Calculated properties

Crystal  Symmetry  Case  Functional  Computed band gap [eV]
monoclinic BaCuSbSe₃  P2₁/m  (010) slab, 4.1 Å slab  HISS  2.5